Neutral antisite Ru on the Ge sublattice (Ru<sub>Ge</sub>) in Zr<sub>4</sub>Ru<sub>7</sub>Ge<sub>6</sub> in Im-3m (34-atom cell, μ<sub>i</sub> = μ<sub>i</sub>(pure element)) was studied in hybrid DFT (HSE06) (remark: doubtful: it includes the strain energy of another functional's geometry), where its ΔE<sub>f</sub> equals 1.85 eV.
A neutral O vacancy in TiSiO4 in F-43m (24-atom cell, from the pure elements) was studied in DFT-PBEsol, where its ΔE<sub>f</sub> equals 5.80 eV.
A neutral Rh vacancy (site 2 of 3) in Rh5NiIn6 in P2/m (24-atom cell, from the pure elements) was studied in optB88-vdW (remark: doubtful: it includes the strain energy of another functional's geometry), where its ΔE<sub>f</sub> equals 0.59 eV.
A neutral Pd vacancy in La2PdSi3 in Fmmm (24-atom cell, from the pure elements) was studied in SevenNet-0 (machine-learned potential), where its ΔE<sub>f</sub> equals 1.86 eV.
Within DFT (r2SCAN), a neutral C interstitial in ZrPd2P2 in P-3m1 (30-atom cell, from the pure elements) is found to have a ΔE<sub>f</sub> of 2.79 eV.
A neutral N interstitial in Mg2YPd5 in I4/mmm (32-atom cell, from the pure elements) was studied in PET-OMat-S (machine-learned potential), where its ΔE<sub>f</sub> equals 1.23 eV.
Within DFT (r2SCAN), a neutral Ni vacancy (next to 12 Ni) in PdNi7 in Fm-3m (32-atom cell, Ni-rich) is found to have a ΔE<sub>f</sub> of 1.65 eV.
Neutral N in an interstitial position (N<sub>i</sub>) in RhCu<sub>2</sub>Al<sub>3</sub> in P-3m1 (36-atom cell, μ<sub>i</sub> = μ<sub>i</sub>(pure element)) was studied in DFT (LDA) (remark: doubtful: it includes the strain energy of another functional's geometry), where its ΔE<sub>f</sub> equals -0.24 eV.
Within DFT-PBEsol, a neutral Au vacancy (site 1 of 2) in Ba6IrPtAu2 in R3 (30-atom cell, from the pure elements) is found to have a ΔE<sub>f</sub> of 0.86 eV.
A neutral Sn vacancy in SnSi3C2Ge2 in C2 (32-atom cell, from the pure elements) was studied in hybrid DFT (HSE06) (remark: doubtful: it includes the strain energy of another functional's geometry), where its ΔE<sub>f</sub> equals 2.68 eV.
Within DFT (r2SCAN), a neutral N interstitial in Pt2GeSi in P21/m (32-atom cell, from the pure elements) is found to have a ΔE<sub>f</sub> of 1.90 eV.
Within hybrid DFT (HSE06), a neutral C monovacancy (v<sub>C</sub>) in MgV<sub>4</sub>GaC<sub>2</sub> in P-6m2 (32-atom cell, μ<sub>i</sub> = μ<sub>i</sub>(pure element)) (remark: doubtful: it includes the strain energy of another functional's geometry) is found to have a ΔE<sub>f</sub> of 3.20 eV.
A neutral Tc-on-Cl antisite in TcF2Cl2 in Cmmm (30-atom cell, from the pure elements) was studied in hybrid DFT (HSE06) (remark: doubtful: it includes the strain energy of another functional's geometry), where its ΔE<sub>f</sub> equals 3.46 eV.
A neutral Zn monovacancy (V<sub>Zn</sub>) (next to 4 Al, 4 Ta and 4 Zn) in Ta<sub>2</sub>Zn<sub>3</sub>Al<sub>3</sub> in Pmmm (32-atom cell, μ<sub>i</sub> = μ<sub>i</sub>(pure element)) was studied in PET-OMat-S (machine-learned potential), where its ΔE<sub>f</sub> equals 1.27 eV.
Within SevenNet-0 (machine-learned potential), neutral C in an interstitial position (C<sub>i</sub>) in MgLaSn in P4/nmm (24-atom cell, μ<sub>i</sub> = μ<sub>i</sub>(pure element)) is found to have a ΔE<sub>f</sub> of 0.99 eV.
Within vdW-DF-cx, neutral antisite Pt on the Sn sublattice (Pt<sub>Sn</sub>) in Ta<sub>6</sub>PtSn in Pm-3 (32-atom cell, μ<sub>i</sub> = μ<sub>i</sub>(pure element)) (remark: doubtful: it includes the strain energy of another functional's geometry) is found to have a ΔE<sub>f</sub> of -1.92 eV.